| Crystal | Space group | Functional | Result |
|---|---|---|---|
| triclinic MgV4O10·4H2O | P-1, no. 2 | r2SCAN+U | effective mass of holes at 3° to the ac-plane normal 2.4 m0; hole effective mass at 3° from the a axis 3.4 m0 |
| HfGeSe4 | Cmc21 | r2SCAN+rVV10 | c-axis hole effective mass 0.28 m0; hole effective mass along b 0.64 m0; m_h* (∥ a) 1.1 m0 |
| orthorhombic La3SbO4Cl4 | Pmm2, no. 25 | r²SCAN | c-axis hole effective mass 1.7 m0; m_h* (∥ a) 2.1 m0; hole effective mass along b 9.3 m0 |
| tetragonal NaAcW2O8 | I-4, no. 82 | r²SCAN | hole eff. mass (ab plane) 2.9 m0; c-axis hole effective mass 14 m0 |
| rhombohedral Sc2Se3 (scandium sesquiselenide) | R-3c, no. 167 | r²SCAN | hole eff. mass (ab plane) 0.66 m0; c-axis hole effective mass 0.28 m0 |
| rhombohedral Sc3InS6 | R3, no. 146 | r²SCAN | hole eff. mass (ab plane) 1.3 m0; c-axis hole effective mass 0.58 m0 |
| trigonal NaLiMoBr6 | P-31c, no. 163 | r2SCAN+U+rVV10 | hole eff. mass (ab plane) 2.4 m0; c-axis hole effective mass 1.2 m0 |
| RbIn2AcCl6 | R3 | r2SCAN+rVV10 | hole eff. mass (ab plane) 3.2 m0; c-axis hole effective mass 4.8 m0 |
| Magnéli phase Ti6O11 | - | r2SCAN+U | hole effective mass along b 1.2 m0; effective mass of holes at 11° to the bc-plane normal 50 m0 |
| monoclinic Eu2Mn(BO3)2 | C2/m, no. 12 | r2SCAN+U | m_h* (∥ a) 6.2 m0; hole effective mass along b 12 m0 |
| monoclinic RbPuVS4 | P2_1/m, no. 11 | r2SCAN+rVV10 | hole effective mass along b 7.1 m0; hole effective mass at 13° from the a axis 8.2 m0; hole effective mass m_h* at 13° from the (001) normal 39 m0 |
| NiP2TeO8 | P-1 | r2SCAN+U | hole effective mass at 22° from [111] 2.2 m0; hole effective mass at 26° from [1−10] 2.8 m0; hole effective mass at 13° from [10−1] 6.2 m0 |
| monoclinic Li2CaNpTe4 | P2/m, no. 10 | r2SCAN+rVV10 | hole effective mass at 11° from [101] 0.62 m0; hole effective mass along b 1.3 m0; hole effective mass at 9° from [10−1] 3.9 m0 |
| MnGa2Te3S | P1 | r2SCAN+rVV10 | hole effective mass at 6° from [011] 0.50 m0; hole effective mass at 15° from [11−1] 3.2 m0; effective mass of holes at 17° to the bc-plane normal 20 m0 |
| rhombohedral BaNb(BO3)2 | R-3, no. 148 | r²SCAN | hole eff. mass (ab plane) 3.5 m0 |
| PrTbO2Br2 | P4mm | r2SCAN+rVV10 | hole eff. mass (ab plane) 2.1 m0; c-axis hole effective mass 1.5 m0 |